Calculated properties

PET-OMat-S (machine-learned potential) predicts that tetragonal Ni$_{2}$Pt$_{2}$Co$_{2}$FeMn (P4/mmm) has a volume of 12.5 Å³ per atom.
r²SCAN predicts that orthorhombic NbTaO$_{4}$ (Pmmm) has a volume of 11.8 Å³ per atom.
MACE-MPA-0 (machine-learned potential) gives ScGaO3 (R-3) a volume of 11.0 Å³ per atom.
MACE-MPA-0 (machine-learned potential) gives YSc2In2N5 (R-3m) (-1% biaxial strain in the (0001) plane) a volume of 12.6 Å³ per atom.